Calculated properties

Compound; Space group; Theory; HSE06 conductivity effective mass of electrons [m₀]; HSE06 hole conductivity mass m*_cond [m₀]
CaIr2P2; P3221; a thermal average over PBEsol's bands (fitted to HSE06's, with spin-orbit coupling); 0.914; 1.021